Simulation summary

At the HSE06 level, SrLiP (space group P-6m2) shows a formation enthalpy of -1.01 eV atom⁻¹.